First-principles data

orthorhombic stannic sulfide [Ibam, No. 72]
functional: DFT (LDA)
theoretical band-gap energy: 1.8 eV
lab value: SnS2 (P-3m1): band gap = 2.2 eV (298 K, direct)

tetragonal InAl<sub>2</sub>N<sub>3</sub> [I-4m2, No. 119], under biaxial strain of +1% in the (001) plane, other dimensions fixed
functional: revPBE0
theoretical band-gap energy: 3.6 eV

tetragonal CaCuTeF [P4/nmm, No. 129], biaxially strained by +1.5% in the (001) plane
functional: vdW-DF3-opt2
theoretical band-gap energy: 1.7 eV

Ca2SnSiAs4 [I-4]
functional: BEEF-vdW
theoretical band-gap energy: 1.0 eV

rhombohedral MgZn<sub>5</sub> [R32, No. 155]
functional: DFT (LDA)
theoretical band-gap energy: 0.0 eV
lab value: MgZn5 (phase not stated): band gap = 0 eV (metallic, no gap)

trigonal MoSiGe [P3<sub>2</sub>12, No. 153], pressure: 3 GPa
functional: hybrid DFT (HSE06)
theoretical band-gap energy: 0.5 eV

BaAlAgGe2 [I-4m2], on the lattice of BaMgAgGe2
functional: r²SCAN+D3(BJ)
theoretical band-gap energy: 0.0 eV

hexagonal TaNi<sub>5</sub> [P-62m, No. 189], ε_[0001] = -4.5%, uniaxial
functional: DFT (PBEsol)
theoretical band-gap energy: 0.0 eV